Simulation summary

At the r2SCAN+rVV10 level, the (110) surface of Cl1 F1 Rb1 (space group P4/mmm) shows an ionization potential (semilocal DFT) of 5.87 eV and a semilocal EA of 2.92 eV.
At the DFT-r2SCAN level, the (010) surface of orthorhombic MgGeN2 (space group Pna21) (atoms: as cut, against: GaN) shows an ionization potential (semilocal DFT) of 5.90 eV and a semilocal EA of 2.56 eV.